r2SCAN gives FeCo2Pt3Ni2 in P4mm a theoretical VBM–CBM gap of 0.00 eV.
r2SCAN gives the (001) surface of V4Rh in C2/m (10.5 Å film) a theoretical VBM–CBM gap of 0.00 eV.
HISS predicts that a slab cut parallel to the (110) plane of HfZr2Ag (thickness of about 9 Å, with substitution of the outermost Zr by Sc) has a theoretical VBM–CBM gap of 0.00 eV.
WC predicts that the (100) surface of Pb4CdS3Se2 in I4mm (4.2 Å film) has a theoretical VBM–CBM gap of 1.68 eV.
DD-RSH-CAM predicts that BaMgPH in P3m1 has a theoretical VBM–CBM gap of 2.78 eV.
PBEsol predicts that a (100)-oriented surface of Ga2STe2 in Imm2, No. 44 (6.2 Å thick) has a theoretical VBM–CBM gap of 1.13 eV.
r2SCAN gives TiPt5 in P2/m, No. 10 a theoretical VBM–CBM gap of 0.00 eV.
PBEsol gives Sr6ZrO8 in Fm-3m, No. 225 a theoretical VBM–CBM gap of 3.78 eV.
HSE06 gives the (100) surface of KAuO2 in Cmcm (10.8 Å film) a theoretical VBM–CBM gap of 2.68 eV.
LAK gives CsHg2TlSe4 in I222, No. 23 a theoretical VBM–CBM gap of 1.48 eV.
r²SCAN+D3(BJ)-ATM gives barium metatantalate in C2/m, No. 12 a theoretical VBM–CBM gap of 4.51 eV. As measured, BaTa2O6 (orthorhombic) has a band gap of 4.1 eV.
PBEsol predicts that the (10-10) surface of PdF3 in P321 (6.3 Å film) has a theoretical VBM–CBM gap of 0.16 eV.
HSE06 predicts that a (311)-oriented surface of CaTl3 in Pm-3m, No. 221 (8.6 Å thick) has a theoretical VBM–CBM gap of 0.00 eV. As measured, bulk CaTl3 (Pm-3m) has a band gap of 0 eV (a metal, no gap).
r2SCAN predicts that a slab cut parallel to the (101) plane of Hf3Zn2In (~12 Å thick ({301} of the parent tetragonal lattice)) has a theoretical VBM–CBM gap of 0.00 eV.
HSE06 gives a (010)-oriented surface of Y5HfN6 in C2/m, No. 12 (5.1 Å thick) a theoretical VBM–CBM gap of 0.00 eV.
PBEsol gives HfTiSe2Te2 in Cm, No. 8 a theoretical VBM–CBM gap of 0.00 eV.